DFT results

r²SCAN run on GaMn7N2 (space group P4/mmm) finished: ħω of the lowest plasmon = 14.49 eV, width of the photon-energy range with hyperbolic dispersion = 0.00 eV
r²SCAN run on AuRhBa2As2 (space group P-6m2) finished: Néel point = 18 K, mean-field critical temperature = 116 K, TCW = 113 K